Within r²SCAN+D3(BJ), Hf3Se8Sn (R-3m) is found to have a volume per atom of 26.0 Å³ per atom.